formula, space group, system, theory, remark, result
MoNTi, R3m, -, MACE-MPA-0 (machine-learned potential), -, C11 320.0 GPa; C12 140.7 GPa; C13 151.0 GPa; C33 381.2 GPa; C44 -21.72 GPa
AlInSi, F-43m, -, PET-OMat-S (machine-learned potential), -, C11 31.25 GPa; C12 47.16 GPa; C44 -20.99 GPa
TlY, R-3m, -, PET-OMAD-S (machine-learned potential), -, C11 55.06 GPa; C12 58.41 GPa; C44 38.15 GPa
CaCu2Sb2, P-3m1, -, PET-OMat-S (machine-learned potential), doubtful: the cell is unstable against strain in DFT, C11 111.2 GPa; C12 56.97 GPa; C13 33.94 GPa; C33 56.13 GPa; C44 -18.97 GPa
TiCu2Pt, Fm-3m, -, PET-OMAD-S (machine-learned potential), doubtful: the cell is unstable against strain in DFT, C11 168.6 GPa; C12 193.0 GPa; C44 114.8 GPa
PdTi, P4/mmm, on the lattice of PdCd, SevenNet-0 (machine-learned potential), -, C11 71.08 GPa; C12 85.59 GPa; C13 90.92 GPa; C33 115.2 GPa; C44 6.79 GPa
MoSiW, R3m, -, r2SCAN, doubtful: the cell is unstable against strain in DFT, C11 218.4 GPa; C12 335.8 GPa; C13 184.7 GPa; C33 374.6 GPa; C44 -11.35 GPa
CuGaSe2, R-3m, -, PBEsol, -, C11 77.09 GPa; C12 31.19 GPa; C13 38.94 GPa; C33 235.0 GPa; C44 1.56 GPa
Ga2Ta, P6/mmm, -, PET-OMAD-S (machine-learned potential), -, C11 141.8 GPa; C12 163.3 GPa; C13 99.54 GPa; C33 254.0 GPa; C44 53.99 GPa
NbW3, Pm-3m, -, PBEsol, doubtful: the cell is unstable against strain in DFT, C11 -47.30 GPa; C12 418.6 GPa; C44 -198.5 GPa
δ-TiH2, Fm-3m, -, PBE, doubtful: the cell is unstable against strain in DFT, C11 132.2 GPa; C12 153.2 GPa; C44 -6.30 GPa
ordered Sc0.5Ga0.5N, R-3m, keeping the ScInN2 lattice, LDA, -, C11 294.4 GPa; C12 68.99 GPa; C13 21.32 GPa; C33 319.8 GPa; C44 39.10 GPa
AlGa2Zr, Fm-3m, -, PBEsol, doubtful: the cell is unstable against strain in DFT, C11 21.38 GPa; C12 125.3 GPa; C44 -54.86 GPa
GaPbY, F-43m, -, PET-OMAD-S (machine-learned potential), -, C11 53.53 GPa; C12 43.62 GPa; C44 -7.69 GPa
CNaOP, R3m, -, PBEsol, doubtful: the cell is unstable against strain in DFT, C11 10.48 GPa; C12 5.04 GPa; C13 11.43 GPa; C33 41.28 GPa; C44 -19.42 GPa
C2HfSi, R3m, [0001] axis strained uniaxially by +2%, PBEsol, -, C11 295.2 GPa; C12 93.26 GPa; C13 85.17 GPa; C33 357.9 GPa; C44 -20.41 GPa
B2 MgPd, -, -, PET-OMAD-S (machine-learned potential), -, C11 91.06 GPa; C12 100.3 GPa; C44 62.77 GPa
WPtSi, F-43m, -, PET-OMat-S (machine-learned potential), -, C11 153.3 GPa; C12 207.5 GPa; C44 -48.31 GPa
LuO3Y, P3m1, -, PET-OMAD-S (machine-learned potential), -, C11 222.8 GPa; C12 130.5 GPa; C13 125.9 GPa; C33 202.3 GPa; C44 -0.52 GPa
Ti2PtAl, P4/mmm, -, PBEsol, doubtful: the cell is unstable against strain in DFT, C11 124.0 GPa; C12 201.4 GPa; C13 132.9 GPa; C33 216.7 GPa; C44 63.93 GPa
BGaO3, R-3c, keeping the LuBO3 lattice, PET-OMat-S (machine-learned potential), -, C11 -78.92 GPa; C12 254.3 GPa; C13 -21.22 GPa; C33 93.95 GPa; C44 -22.56 GPa
Ag2S, Pn-3m, -, r2SCAN, -, C11 48.27 GPa; C12 50.96 GPa; C44 -1.22 GPa
BN, P-6m2, -1.5% biaxial strain in the (0001) plane, rev-vdW-DF2, -, C11 972.5 GPa; C12 255.0 GPa; C13 7.71 GPa; C33 37.29 GPa; C44 -2.67 GPa
RhCuTi2, P4/mmm, -, PET-OMat-S (machine-learned potential), -, C11 152.1 GPa; C12 160.8 GPa; C13 142.7 GPa; C33 170.6 GPa; C44 61.23 GPa